Simulation summary

With PET-OMat-S (machine-learned potential), we obtain for a sheet of SnI2 (on the lattice of PbI2) (remark: without LO-TO splitting) a top optical phonon of 131 cm⁻¹.
With rev-vdW-DF2, we obtain for rock salt GeS in Fm-3m an energy relative to the Pnma structure of 42.85 meV/atom.
Calculations on GaAl3As4 in Amm2 with HSE03 yield a calculated band gap of 1.77 eV. When Ga0.25Al0.75As (alloy, F-43m) is measured, the band gap is 2.0 eV (300 K, indirect, Schottky barrier photoresponse).
Calculations on FeCo2Ga in Cmmm (+1% equibiaxial strain in (001)) with SevenNet-0 (machine-learned potential) yield an energy relative to the unstrained cell of 0.569 meV/atom and a mean in-plane stress, positive in tension of 0.784 GPa.
With rev-vdW-DF2, we obtain for InGa3S4 in P3m1 (+1% equibiaxial strain in (0001)) a hole mass (harmonic mean over directions) of 0.325 m_e, an energy relative to the unstrained cell of 1.433 meV/atom and a mean in-plane stress, positive in tension of 1.128 GPa.
With GGA-PBE, we obtain for LiBiI4 in Imma (-0.5% equibiaxial strain in (001)) a calculated band gap of 1.71 eV.
With GGA-PBEsol, we obtain for SnSiO4 in Cmmm (with the lattice vectors of SnGeO4) an elastic Debye temperature of 653.5 K.
With r2SCAN meta-GGA, we obtain for Ti2WAl9 in P4/mmm (remark: doubtful: it includes the strain energy of another functional's geometry) an energy of formation of -0.26 eV per atom.